{"formula": "PdNiGe₂", "sg": "Pmn2₁, No. 31", "case": "+1.5% biaxial strain in (001), no Poisson relaxation", "xc": "GGA-PBEsol", "density of states within about 0.2 eV of the Fermi energy [states/eV per atom]": 0.280, "E_strained − E_unstrained [meV/atom]": 6.504, "average in-plane stress (tensile positive) [GPa]": 4.693}
{"formula": "HfVO₄", "sg": "R3̄m, No. 166", "xc": "SevenNet-0 (machine-learned potential)", "V/N [Å³ per atom]": 10.0}
{"formula": "VSnS4", "sg": "P3m1", "case": "spins alternating (10-10) planes", "xc": "PBE+D3(BJ)", "D_calc [g/cm3]": 4.152, "mean NN distance [angstrom]": 2.438}
{"formula": "RuNiCo", "sg": "P3m1", "case": "on the lattice of RuIrCo", "xc": "GGA-PBE", "remark": "doubtful", "density of states within about 0.4 eV of the Fermi energy [states/eV per atom]": 1.501, "largest local magnetic moment (spin contribution) [μ_B]": 1.694}
{"formula": "ordered CdTe₀.₅Se₀.₅", "sg": "P4̄m2, No. 115", "case": "-3% isotropic strain within the (001) plane", "xc": "GGA-PBE", "frequency of the lowest Γ-point optical mode (negative values denote imaginary frequencies) [cm-1]": 35.82}
{"formula": "Co₃Ag₃Al₂", "sg": "Fmmm, No. 69", "xc": "EAM (force field)", "frequency of the lowest Γ-point optical mode (negative values denote imaginary frequencies) [cm-1]": 63.62}
{"formula": "CuBi₂S₄", "case": "atomically thin sheet", "xc": "WC", "density of states within about 0.2 eV of the Fermi energy [states/eV per atom]": 0.539}
{"formula": "rock-salt NdS", "case": "+2.4% [001] uniaxial strain", "xc": "GGA-PBE", "calculated band-gap energy [eV]": 0.00, "measured": "unstrained NdS (NaCl type, Fm-3m): band gap 0 eV (a metal, no gap)"}
{"formula": "NaLiBi2O6", "sg": "R3", "xc": "SevenNet-l3i5 (machine-learned potential)", "remark": "without LO-TO splitting", "ω_max(Γ) [cm-1]": 592}
{"formula": "Cu3NbSe3S", "sg": "R3m", "xc": "PET-OMat-S (machine-learned potential)", "remark": "without LO-TO splitting", "ω_max(Γ) [cm-1]": 400}
{"formula": "ordered Sn₀.₂₅Si₀.₇₅C", "sg": "P4̄3m, No. 215", "case": "-0.5% isotropic strain within the (111) plane", "xc": "MACE-MPA-0 (machine-learned potential)", "E_strained − E_unstrained [meV/atom]": 0.786, "average in-plane stress (tensile positive) [GPa]": -2.154}
{"formula": "double perovskite Cs₂AgAsCl₆", "xc": "PET-MAD-S 1.6 (machine-learned potential)", "V/N [Å³ per atom]": 28.4}